Crystal & Case & Method & Remark & Solute-to-nearest-Ir distance for the N solute [Å] & Bader charge on the N solute atom [e] & Voronoi volume V_V of solute N [Å^3] \\
\hline
N segregant at the O-terminated Ir(111)/SiO₂(0001) coincidence interface (SiO₂ as α-quartz) & lowest-energy site, one solute atom per 0.83 nm², 13:4 surface unit cell match, twist angle 13.9°, SiO₂ strain -0.4% and -0.4% & r2SCAN & an idealized interface, with no sites tried inside the SiO2; the partner has distorted & 1.84 & -0.80 & 12.0 \\